First-principles data

With PBEsol+DMFT, we obtain for NiTaAs (space group P-62m, #189) a largest lasting moment of a d shell in the paramagnet of 0.042 μB, a largest instantaneous moment of a d shell of 0.981 μB and a mass enhancement of the quasiparticles of 1.075.
With DFT (PBEsol), we obtain for TiLi3NaS4 (space group P-43m, #215) a bulk modulus of 24 GPa.